amorphous In-Ga-Zn oxide (In:Ga:Zn = 1:2:1), Ga atom (with a share of the trapped electrons; neighbours O at 1.85, 1.88 and 1.95 Å; nearest metal In at 2.53 Å; 1.6 Å from the defect) at an O vacancy holding one H (charge -1; as H on metal; the missing O was bonded to 1 In, 2 Ga and 1 Zn; nearest metals Ga at 1.6 Å, In at 1.8 Å, Ga at 2.1 Å, Zn at 2.6 Å and Zn at 3.6 Å) / r²SCAN (remark: such values missed their lab check; a learned potential made the glass; metals trap two of the electrons, and in HSE06 such forms are almost never as stable as charge +1; the sign means little, as η is near 1) / quadrupole coupling C_Q of ⁷¹Ga -23.5 MHz / field-gradient asymmetry η 0.98
the gas-phase silylation TiF4 + SiH4 → Ti(SiH3)F3 + HF / CCSD(T)//ωB97X-D3(BJ) (remark: not checked against measurements) / reaction enthalpy at 298 K 187.9 kJ/mol
an extra Cl atom in amorphous WN, mean over cells / r²SCAN (remark: not checked against measurements; leaves out a cell with no converged saddle; a learned potential made the glass) / zero-point correction to the activation energy of permeation (from Cl2 gas) 0.03 eV
zinc-blende ZnTe, interstitial Cu atom (Cu_i) / r²SCAN+rVV10 (remark: the guest may have taken a host atom's site) / Bader charge of the Cu atom (defect charge -1) 0.19 e
4H-SiC, interstitial Rh atom (Rh_i), net spin 1 μB at charge +2 and 2 μB at charge +1 / r²SCAN (remark: the spin is unsure; this method missed its lab check) / transition level above valence band (+2/+1) 0.77 eV / transition level below conduction band (+2/+1) 1.84 eV
surface dissociation step CH3N(CH2)CHCHNCH3* + * → CH3N(CH)CHCHNCH3* + H* on Co/Si-terminated CoSi(100) / rev-vdW-DF2 / C-H distance in the transition state (breaking bond) 1.73 Å / magnitude of the transition state's imaginary frequency (rigid slab) 486 cm-1 / net Bader charge on the adsorbate in the transition state -0.62 e / zero-point correction to the forward barrier -0.15 eV
single gas-phase pair of neutral Sb and Bi atoms, lowest electronic state found, relative to the separate atoms / scalar-relativistic r²SCAN (remark: not checked against measurements; lacks spin-orbit coupling, which matters here) / interaction energy (1.2 Å apart) 156.1 eV / interaction energy (1.3 Å apart) 102.2 eV / interaction energy (1.4 Å apart) 67.45 eV / interaction energy (1.5 Å apart) 44.57 eV / interaction energy (1.6 Å apart) 29.20 eV / interaction energy (1.8 Å apart) 11.46 eV
amorphous In-Ga-Zn oxide (In:Ga:Zn = 2:1:1), O atom (bonded to 1 Ga and 2 Zn; 3.33 Å from the defect) at an O vacancy holding one H (charge +1; as H on metal; the missing O was bonded to 1 In and 2 Ga; nearest metals In at 1.9 Å, Ga at 2.4 Å, Ga at 2.7 Å, Zn at 3.2 Å and Zn at 3.3 Å) / LAK on r²SCAN geometries (remark: such values missed their lab check; a learned potential made the glass) / quadrupole coupling C_Q of ¹⁷O 4.16 MHz
m-ZrO2 (011) slab in vacuum (P21/c, 8 cation layers), with 1 × (O added as a peroxide) on each face per 38 Å² cell / r²SCAN+rVV10 (remark: not checked against measurements) / mean bond length of peroxide O bound to 3 cations (at the surface) 2.33 Å / mean Bader charge of peroxide O bound to 3 cations (at the surface) -0.76 e
zinc-blende CdS [#216], Ta on the Cd site (Ta_Cd) / r²SCAN / Bader charge of the Ta atom (defect charge +3) 2.16 e / Bader charge of the Ta atom (defect charge +2) 1.96 e / Bader charge of the Ta atom (defect charge +1) 1.70 e
a free-standing (001) film of 6 cation layers cut from monoclinic (P21/c) Hf0.5Zr0.5O2, Hf and Zr in alternate planes, with 1 HF taken up on each face per 27 Å² cell / one-shot HSE06 on r²SCAN+rVV10 orbitals and geometries (remark: not checked against measurements) / surface energy (mean of both faces, relative to the crystal and free HF at 0 K) 0.14 J/m² / energy relative to the bulk monoclinic (P21/c) phase and free HF at 0 K 39.1 meV per cation / energy of the crystal that it was cut from relative to the bulk monoclinic (P21/c) phase 0.1 meV per cation / energy change from the bare film (per HF taken up, negative if favorable) -2.328 eV
rutile SnO2 [#136], interstitial P atom (P_i) / DD-RSH-CAM (remark: a lower state may be missing; an unsure finite-size correction; the host's gap may be too wide; this method missed its lab check) / transition level above valence band (+5/+3) 3.38 eV / transition level below conduction band (+5/+3) 0.76 eV